Calculated properties

v2-sregTM run on B20 MnSi (P2₁3, No. 198) finished: net moment = 0.50 μB per atom [observed: saturation moment per atom 0.2 μB (magnetization measurement)]
LDA run on MnFeNi4Ga2 (P4/mmm) finished: net moment = 0.86 μB per atom
SOGGA run on trigonal Mn1 O2 S1 Se1 Sr2 Zn1 (P3m1, No. 156) finished: net moment = 0.62 μB per atom
LDA run on L12 TiCo₃ finished: net moment = 0.00 μB per atom